Simulation summary

formula, system, method, remark, result
a-Si3N4 with an areal density of 4.3 per nm² for NH2 and 4.3 per nm² for NH, "reaction N-H* + Hf(NEtMe)4 → N-Hf(NEtMe)3* + HNEtMe (Hf(NEtMe)4 = tetrakis(ethylmethylamido)hafnium) at a full inhibitor layer of butanal (bound by butanal → C4H8O*; 0.9 per nm²), 1.16 nm² surface unit cell", rev-vdW-DF2//r2SCAN+rVV10, not checked against measurements; its edge-sharing tetrahedra may be unusually reactive; one patch of a glass that a learned potential made; the slab has a lower form, "ETS relative to the separated reactants -0.48 eV; inhibitor-induced shift in transition-state energy (inhibited minus uninhibited surface, each at its best site) 0.10 eV; reaction energy to the adsorbed products, relative to the separated reactants -1.05 eV; reaction energy from the separated reactants to the separated products -0.69 eV"
clean Ru(0001) surface, "reaction [C5H9O2]* + Hf(NMe2)4 → NMe2* + [C5H9O2]Hf(NMe2)3* (Hf(NMe2)4 = tetrakis(dimethylamido)hafnium) at a full inhibitor layer of pivalic acid (bound by tBuCOOH → C5H9O2* + ½ H2; 3.8 per nm²), 1.57 nm² surface unit cell", r2SCAN+rVV10, not checked against measurements, ETS relative to the separated reactants 1.54 eV; Ea from the adsorbed state 2.22 eV
"model SiOCH: methylated a-SiO2, 2.8 Si-CH3 nm⁻², 1.4 OH nm⁻²", "reaction Ru(tmm)(CO)3 → Ru(tmm)(CO)2* + CO (Ru(tmm)(CO)3 = tricarbonyl(trimethylenemethane)ruthenium) at a full inhibitor layer of HCOOH (bound by HCOOH + OH* → CHO2* + H2O; 1.4 per nm²), less one molecule per cell,, 1.45 nm² surface unit cell", rev-vdW-DF2//r2SCAN+rVV10, not checked against measurements; an unconfirmed saddle; one patch of a glass that a learned potential made; the slab may have a lower form, "ETS relative to the separated reactants 1.33 eV; Ea from the adsorbed state 1.78 eV; inhibitor-induced shift in transition-state energy (inhibited minus uninhibited surface, each at its best site) 0.12 eV"
clean W(110) surface, "reaction AlMe2(OiPr) → AlC4H10O* + CH3* (AlMe2(OiPr) = isopropoxodimethylaluminium) at a full inhibitor layer of acetylacetone (enol) (bound by Hacac → C5H7O2* + ½ H2; 2.7 per nm²), 1.48 nm² surface unit cell", r2SCAN+rVV10, "not checked against measurements; from a constrained structure, not a true saddle", "ETS relative to the separated reactants 1.16 eV; Ea from the adsorbed state 1.76 eV; inhibitor-induced shift in transition-state energy (inhibited minus uninhibited surface, each at its best site) 4.14 eV"
Cu2O(100) with 5.6 bridging OH per nm² (a model of copper's native oxide), "reaction Ru(tmm)(CO)3 → Ru(tmm)(CO)2* + CO (Ru(tmm)(CO)3 = tricarbonyl(trimethylenemethane)ruthenium) at a full inhibitor layer of (dimethylamino)trimethylsilane (bound by SiMe3(NMe2) + H* → SiC3H9* + C2H7N; 2.8 per nm²), 1.43 nm² cell", rev-vdW-DF2//r2SCAN+rVV10, "not checked against measurements; from a constrained structure, not a true saddle", "ETS relative to the separated reactants 3.73 eV; Ea from the adsorbed state 4.00 eV; inhibitor-induced shift in transition-state energy (inhibited minus uninhibited surface, each at its best site) 2.81 eV"
non-crystalline HfO2 with 6.7 surface OH groups per square nanometer, "reaction O-H* + HfCpCl3 → O-Hf(C5H5)Cl2* + HCl (HfCpCl3 = trichloro(cyclopentadienyl)hafnium) at a full inhibitor layer of (dimethylamino)trimethylsilane (bound by SiMe3(NMe2) + H* → SiC3H9* + C2H7N; 2.5 per nm²), less one molecule per cell,, 1.19 nm² surface unit cell", optB88-vdW//r2SCAN+rVV10, not checked against measurements; one patch of a glass that a learned potential made, "ETS relative to the separated reactants -0.20 eV; Ea from the adsorbed state 1.13 eV; inhibitor-induced shift in transition-state energy (inhibited minus uninhibited surface, each at its best site) 0.99 eV; reaction energy to the adsorbed products, relative to the separated reactants -0.43 eV; reaction energy from the separated reactants to the separated products -0.23 eV"
clean TiN(100), "reaction [C6H6N]* + RuCp2 → C5H5* + [C6H6N]Ru(C5H5) (RuCp2 = bis(cyclopentadienyl)ruthenium) at a full inhibitor layer of aniline (bound by aniline → C6H6N* + ½ H2; 4.5 per nm²), 1.78 nm² surface unit cell", optB88-vdW//r2SCAN+rVV10, "not checked against measurements; from a constrained structure, not a true saddle", ETS relative to the separated reactants 4.32 eV
amorphous Al2O3 with 7.2 OH per nm², "reaction pyrrole → NC4H4* + H* (by N-H scission), 1.11 nm² cell", optB88-vdW//r2SCAN+rVV10, r2SCAN+rVV10 missed its lab check on barriers; one patch of a glass that a learned potential made; the slab has a lower form, ETS relative to the separated reactants 0.41 eV
amorphous TiSi2O6 network, "reaction Ti-O + H2O → Ti-OH + H-O of one molecule with one Ti-O bond, for a representative 1.79 Å bond between the Ti under attack (bound to 4 O) and the leaving-group O (bound to 1 Si and 1 Ti, bond angle 165°)", r2SCAN on r2SCAN+rVV10 geometries, "barely checked against measurements; a learned potential made the glass; other bonds change too; probably about 0.2 eV too low, to judge by coupled cluster on molecules; the search is unsure in glasses with a metal; the attacked bond doesn't fully break; counted from a lower form of the glass", reaction barrier measured from the free molecule and the empty glass 0.60 eV
bare Mo(110), "reaction MoCl5 → MoCl5* (between the inhibitors) at a full inhibitor layer of butanethiol (bound by BuSH → C4H9S* + ½ H2; 5.9 per nm²), less one molecule per cell,, 1.54 nm² cell", r2SCAN+rVV10, "not checked against measurements; the inhibitors move aside, over an unknown barrier; the top may be a constrained point on the way into the layer", ETS relative to the separated reactants -1.65 eV
"hydroxylated monoclinic ZrO2(-111), with 4.5 bridging OH per nm²", "reaction O-H* + MoO2Cl2 → O-MoOCl2(OH)*, 1.33 nm² cell", HSE06-D3(BJ)//r2SCAN+rVV10, r2SCAN+rVV10 missed its lab check on barriers, ETS relative to the separated reactants -1.65 eV
bare C54-TiSi2(001), "reaction Ru(tmm)(CO)3 → Ru(tmm)(CO)2* + CO* (Ru(tmm)(CO)3 = tricarbonyl(trimethylenemethane)ruthenium) at a full inhibitor layer of acetylacetone (enol) (bound by Hacac → C5H7O2* + H*; 2.6 per nm²), 1.57 nm² cell", r2SCAN+rVV10, "not checked against measurements; a higher saddle may lie on the way; from a constrained structure, not a true saddle; the inhibitors move aside, over an unknown barrier; the slab has a lower form", "ETS relative to the separated reactants 1.62 eV; Ea from the adsorbed state 2.12 eV; inhibitor-induced shift in transition-state energy (inhibited minus uninhibited surface, each at its best site) 4.01 eV"